DFT results

With HSE12s, we obtain for tetragonal Ge3Ir4SiY2 [P-4m2] a density of electronic states g(E) within roughly 0.4 eV on either side of the Fermi level of 0.391 states/eV per atom.